## InGaZnO4 quenched into the amorphous state at 3 K ps⁻¹, Ga atom (bonded to 4 O; 3.18 Å from the defect) at an O vacancy (charge +2; the missing O was bonded to 1 In, 1 Ga and 1 Zn; nearest metals Zn at 2.2 Å, Ga at 2.5 Å, In at 2.7 Å, Ga at 3.2 Å and In at 3.4 Å)
r2SCAN results
remark: not checked against measurements; a learned potential made the glass; without the cell's charged background, about 0.2 eV higher per unit of positive charge; with the core hole its sign may differ
ΔE_B(Ga 1s, initial state) with respect to the pristine-film Ga average: 0.12 eV
change in the atom's initial-state Ga 1s binding energy on introducing the defect: 0.15 eV